{"formula": "bilayer of GaSe-type In2SSe (S-In-In-Se from the bottom) midway between AbbA BaaB and AbbA CbbC stacking", "case": "stacking written from the bottom layer up, anion sites capitalized", "xc": "rev-vdW-DF2", "remark": "not checked against measurements; sensitive to the choice of valence shells", "energy vs. the AbbA BaaB stacking [meV per unit cell]": 15.78, "spacing of the atomic planes bounding the van der Waals gap [Å]": 3.115}
{"formula": "bilayer of GaSe-type Ga2SSe (Se-Ga-Ga-S from the bottom) on GaS in AbbA AccA stacking", "case": "stacking sequence read from the bottom up, capital letters denote anions, lattice-matched by strain", "xc": "LDA", "remark": "not checked against measurements", "energy vs. the AbbA BaaB stacking [meV per unit cell]": 50.85, "spacing of the atomic planes bounding the van der Waals gap [Å]": 3.771, "ΔV (top vacuum − bottom vacuum) [mV]": -228.5}